First-principles data

Sr2SbCl (space group R-3m, No. 166)
functional: HSE06
enthalpy of formation: -1.7 eV/atom